Mg3AuZn2 in P4/mmm, Cd substituting for Zn, 1 in 8 / r2SCAN+rVV10 (remark: doubtful: it includes the strain energy of another functional's geometry) / substitution energy E_sub: 0.02 eV
In4As3Sb in P1, Sn substituting for Sb, 1 in 4 / PET-MAD-S 1.6 (machine-learned potential) / substitution energy E_sub: 0.98 eV
Hf6PtSn in Pm-3, Ir_Pt, 1 in every 4 substituted / PET-MAD-S 1.6 (machine-learned potential) / substitution energy E_sub: 0.21 eV
Ta3Sn in Pm-3n, Cu_Ta, 1 in every 24 substituted / PET-MAD-S 1.6 (machine-learned potential) / substitution energy E_sub: 1.17 eV